DFT results

formula & symmetry & method & result \\
\hline
As2Li2PbSr & #164 & GGA-PBEsol & absorption index k at 193 nm 1.900 \\
K2Na2SSe & #99 & AK13 & absorption index k at 193 nm 0.107; directionally averaged long-wavelength refractive index 1.661; optical anisotropy Δn (ne − no) -0.001 \\
CuK2RbSe2 & #139 & GGA-PBEsol & absorption index k at 193 nm 0.850; directionally averaged long-wavelength refractive index 1.875 \\